Calculated properties

r²SCAN gives orthorhombic BaCaZrNbO<sub>6</sub> (Amm2, No. 38) (2 + 2 superlattice) a mean nearest-neighbour (NN) distance of zirconium for a coordination number of 6 of 2.073 Å.